Simulation summary

Ta₆IrRh in #200; DFT (PBEsol); V/N: 16.7 Å^3/atom
ZrNbN(101) slab in #129, thickness t = 9.1 Å; HSE12s; theoretical electronic band gap: 0.00 eV
Mo2CoNi2Si4 in P-3m1, (10-10) surface, 6.5 Å film; hybrid DFT (HSE06); D(E) averaged from about 0.2 eV below to about 0.2 eV above EF: 0.321 states/eV per atom
Hf₂NiC in #63; hybrid DFT (HSE06); theoretical electronic band gap: 0.00 eV
Zr₃AlSe in #63; optPBE-vdW; D(E) averaged from about 0.4 eV below to about 0.4 eV above EF: 0.610 states/eV per atom
MgAu₆Zn₅ in #12, neutral Zn vacancy defect (site 1 of 3), 24-atom host supercell, chemical potentials taken from the elemental phases; BEEF-vdW (remark: doubtful: it includes the strain energy of another functional's geometry); E_form: 0.14 eV
Ti₂Rh₃Cu in #164, neutral Rh vacancy defect (next to 3 Cu, 6 Rh and 5 Ti), 36-atom host supercell, chemical potentials taken from the elemental phases; DFT (PBEsol); E_form: 2.04 eV
Y₄CuIn in #11; rev-vdW-DF2; D(E) averaged from about 0.4 eV below to about 0.4 eV above EF: 1.063 states/eV per atom
Ag₃CuIn(100) slab in #62, thickness t = 7.0 Å; DFT (PBEsol); γ_surf: 1.19 J m-2
Y₂Co₃Ge in #166, Sc substitutional on Y, 1/8 substitution; DFT (r2SCAN); lattice parameter along the a axis: 5.215 angstrom; lattice constant c: 11.66 angstrom; avg. dopant–NN distance (16 neighbors): 2.964 angstrom; ΔV/V (per-atom volumes): -1.326 %
Sr₂RuGa₃(101̄0) slab in #194, thickness t = 14.9 Å; DFT (r2SCAN); γ_surf: 0.71 J m-2
La3Au4Sn2 in C2/m; DFT (PBEsol); Debye temperature ΘD from the average sound velocity: 208.0 K